Simulation summary

r²SCAN predicts that the (101) surface of SrGaH5 [Pnma] (ending in half a plane of H over 2 H, GaH, half a plane of H and Ga) has an outward shift δz of outer H atoms with respect to mid-slab of -0.54 Å.

r²SCAN predicts that a BaBi$_2$B$_4$O$_{10}$(10-2) slab [P2$_1$/c, No. 14] (O termination above B) has an outward shift δz of outer O atoms with respect to mid-slab of -0.11 Å.

r²SCAN predicts that a ZrNiSi(001) slab [Pnma, No. 62] (Ni termination above Si) has an outward shift δz of outer Ni atoms with respect to mid-slab of -0.32 Å.

r²SCAN predicts that a BiCu$_2$O$_4$(110) slab [I4$_1$/a, No. 88] (half a plane of Bi termination above O) has an outward shift δz of outer Bi atoms with respect to mid-slab of -0.23 Å.